Compound; Symmetry; Case; Method; Result; lab value
Hf6VAs2; P31m, no. 157; Nb incorporated on the Hf sublattice (12-fold site), 1-in-18 replacement; DFT-LDA; D(E) averaged from about 0.4 eV below to about 0.4 eV above EF 0.764 states/eV per atom; -
AuAg12In2Sn; P4mm, no. 99; neutral vacant Ag site (site 8 of 8), simulation box of 32 atoms; N12; D(E) averaged from about 0.4 eV below to about 0.4 eV above EF 0.312 states/eV per atom; -
La2PtGe3; Pmm2, no. 25; -; HSE06 hybrid DFT; D(E) averaged from about 0.4 eV below to about 0.4 eV above EF 0.352 states/eV per atom; -
Y6As2SbBi3; P-1, no. 2; La incorporated on the Y sublattice (next to 3 As and 3 Bi), 1-in-18 replacement; optB88-vdW; D(E) averaged from about 0.4 eV below to about 0.4 eV above EF 0.176 states/eV per atom; -
InB5P3As3; Cm, no. 8; Si incorporated on the As sublattice (next to 3 B and 1 In), 1-in-9 replacement; HSE06 hybrid DFT; D(E) averaged from about 0.4 eV below to about 0.4 eV above EF 0.027 states/eV per atom; -
CaF2-type CoSi2; -; Re incorporated on the Si sublattice, 1-in-16 replacement; r2SCAN meta-GGA; D(E) averaged from about 0.4 eV below to about 0.4 eV above EF 0.296 states/eV per atom; -
Pt4Cu3Sn; I4/mmm; neutral N interstitial, 32-atom cell; r2SCAN+D3(BJ)-ATM; D(E) averaged from about 0.4 eV below to about 0.4 eV above EF 0.373 states/eV per atom; -
PdAuAgIn; I-4m2; -; r2SCAN meta-GGA; D(E) averaged from about 0.4 eV below to about 0.4 eV above EF 0.339 states/eV per atom; -
Ir3PtGe4; Pm, no. 6; Cu incorporated on the Ir sublattice (site 1 of 3), 1-in-12 replacement; HSE06 hybrid DFT; D(E) averaged from about 0.4 eV below to about 0.4 eV above EF 0.161 states/eV per atom; -
L21 MnCo2Si; -; -; DFT (PBEsol); "D(E) averaged from about 0.4 eV below to about 0.4 eV above EF 0.383 states/eV per atom; maximum local spin moment 2.934 μ_B"; ordered moment = 3.6 μB (L21, for Mn)
Ti6TaIn5; Cmmm, no. 65; -; PBEsol+SOC; D(E) averaged from about 0.4 eV below to about 0.4 eV above EF 0.963 states/eV per atom; -
Y2Ni4CuP3; P-4m2; neutral Y vacancy, 40-atom cell; SOGGA; D(E) averaged from about 0.4 eV below to about 0.4 eV above EF 0.556 states/eV per atom; -